Calculated properties

Formula	Space group	System	Functional	Remark	Result
Al₄Ag₅	I4/mmm, No. 139	neutral Ag vacancy (VAg) (next to 6 Ag and 6 Al), 27-atom cell	DFT-r2SCAN	-	density of states within about 0.4 eV of the Fermi energy 0.326 states/eV per atom
PtCoWTi	Pmmm, No. 47	neutral Co vacancy (VCo), 32-atom cell	DFT-PBEsol	-	density of states within about 0.4 eV of the Fermi energy 0.914 states/eV per atom
Ga₂Ru₂LaB	P4/mmm, No. 123	-	r2SCAN+SOC	-	density of states within about 0.4 eV of the Fermi energy 0.318 states/eV per atom
Zr₃N	R3̄c, No. 167	neutral N vacancy (VN), 32-atom cell	MS0	-	density of states within about 0.4 eV of the Fermi energy 0.764 states/eV per atom
AlPd₂Sr	R3̄m, No. 166	Ba substituting for Sr (BaSr), 1 in 8	DFT-r2SCAN	-	density of states within about 0.4 eV of the Fermi energy 0.417 states/eV per atom
Pt5AlSi	P4/mmm	Zn substituting for Al, 1 in 4	r2SCAN+SOC	-	density of states within about 0.4 eV of the Fermi energy 0.473 states/eV per atom
SnPd₂Se₃	P3̄, No. 147	neutral interstitial He (Heᵢ), 36-atom cell	DFT-HSE06	-	density of states within about 0.4 eV of the Fermi energy 0.423 states/eV per atom
Ge₅Si₃C₆	P1, No. 1	-	DFT-r2SCAN	-	density of states within about 0.4 eV of the Fermi energy 0.101 states/eV per atom
G-phase Al₁₆Ni₇Ti₆	-	neutral Ti vacancy (VTi), 29-atom cell	DFT-HSE06	-	density of states within about 0.4 eV of the Fermi energy 0.329 states/eV per atom
Ni6In2C	Fm-3m	neutral C vacancy, 36-atom cell	TM	-	density of states within about 0.4 eV of the Fermi energy 0.511 states/eV per atom
FeWMnB₂	Cmmm, No. 65	-	PBEsol+SOC	-	density of states within about 0.4 eV of the Fermi energy 0.787 states/eV per atom; largest local spin magnetic moment μ_spin 1.349 μB; largest orbital moment magnitude on any atom 0.034 μB; energy relative to the composition-weighted average of Mn₂FeB₂ and W₂FeB₂ in their P4/mbm forms 22.39 meV atom⁻¹
Ta₂Hf₅C₇	P1̄, No. 2	neutral antisite Hf on the Ta sublattice (HfTa), 28-atom cell	r2SCAN+D3(BJ)-ATM	-	density of states within about 0.4 eV of the Fermi energy 0.168 states/eV per atom
TiAuZnGa	Pmmm	neutral Zn-on-Ga antisite, 32-atom cell	DFT (LDA)	-	density of states within about 0.4 eV of the Fermi energy 0.647 states/eV per atom
BaCuMnSe3	Cmcm	neutral Mn-on-Cu antisite, 36-atom cell	DFT-r2SCAN	-	density of states within about 0.4 eV of the Fermi energy 0.434 states/eV per atom; near-E_F spin polarization 80.68 %; total spin moment per cell 30 μB; largest local spin magnetic moment μ_spin 4.296 μB
HfZr4Zn3	P4/mmm	W substituting for Zr (next to 4 Hf, 4 Zn and 4 Zr), 1 in 16	DFT-r2SCAN	-	density of states within about 0.4 eV of the Fermi energy 0.775 states/eV per atom
Pd₈Pt₄Ba	C2/m, No. 12	neutral antisite Pd on the Pt sublattice (PdPt), 26-atom cell	DFT-HSE06	-	density of states within about 0.4 eV of the Fermi energy 0.802 states/eV per atom
Al₇In₆	R3̄m, No. 166	neutral Al vacancy (VAl) (6-fold site), 26-atom cell	mBEEF	-	density of states within about 0.4 eV of the Fermi energy 0.397 states/eV per atom
Ag₅Pd₄	I4/mmm, No. 139	Cd substituting for Ag (CdAg) (next to 6 Ag and 6 Pd), 1 in 15	DFT (LDA)	doubtful	density of states within about 0.4 eV of the Fermi energy 0.552 states/eV per atom
FeNiAs	P-62m	-	DFT-PBEsol	not the ground state	density of states within about 0.4 eV of the Fermi energy 0.804 states/eV per atom; near-E_F spin polarization -51.52 %; largest local spin magnetic moment μ_spin 1.536 μB
Al₄NiCoIr₂	P4/mmm, No. 123	Au substituting for Ni (AuNi), 1 in 4	DFT-r2SCAN	-	density of states within about 0.4 eV of the Fermi energy 0.299 states/eV per atom; near-E_F spin polarization 21.56 %; total spin moment per cell 3.489 μB; largest local spin magnetic moment μ_spin 1.154 μB
Al₈LaMg₃	P3m1, No. 156	Ge substituting for Al (GeAl) (site 1 of 4), 12.5% Ge	DFT-PBEsol	-	density of states within about 0.4 eV of the Fermi energy 0.451 states/eV per atom
Ga₂NiRhSr	I4̄m2, No. 119	neutral antisite Sr on the Rh sublattice (SrRh), 25-atom cell	SOGGA	-	density of states within about 0.4 eV of the Fermi energy 0.569 states/eV per atom
MoZr₂Hf₂C₅	R3m, No. 160	neutral antisite Mo on the Zr sublattice (MoZr) (site 2 of 2), 30-atom cell	DFT (LDA)	-	density of states within about 0.4 eV of the Fermi energy 0.292 states/eV per atom
NiAs-type AlP	P63/mmc	Ti substituting for Al, 1 in 18	DFT-HSE06	-	density of states within about 0.4 eV of the Fermi energy 0.080 states/eV per atom
AgPt₃La₂Si₄	P4̄m2, No. 115	Ge substituting for Si (GeSi) (site 1 of 3), 12.5% Ge	DFT-PBEsol	-	density of states within about 0.4 eV of the Fermi energy 0.439 states/eV per atom
Ti₆N₂O	P3̄1m, No. 162	-	DFT-r2SCAN	-	density of states within about 0.4 eV of the Fermi energy 0.655 states/eV per atom
IrTa	Pmma, No. 51	Hf substituting for Ta (HfTa) (site 1 of 2), 1 in 12	r2SCAN+rVV10	-	density of states within about 0.4 eV of the Fermi energy 0.735 states/eV per atom
Zn₁₁Yb	I4₁/amd, No. 141	-	r2SCAN+SOC	-	density of states within about 0.4 eV of the Fermi energy 0.857 states/eV per atom
Al₂V₃C	P4₁32, No. 213	B substituting for C (B_C), 1 in 4	HISS	-	density of states within about 0.4 eV of the Fermi energy 0.325 states/eV per atom
TiZr₂C₃	I4/mmm, No. 139	neutral Ti vacancy (VTi), 30-atom cell	DFT-HSE06	-	density of states within about 0.4 eV of the Fermi energy 0.235 states/eV per atom
Ni₂RuWSi₅	C2, No. 5	-	r2SCAN-L	-	density of states within about 0.4 eV of the Fermi energy 0.363 states/eV per atom
Mo₃Hf₂Si₄	P2₁/c, No. 14	-	WC	-	density of states within about 0.4 eV of the Fermi energy 0.548 states/eV per atom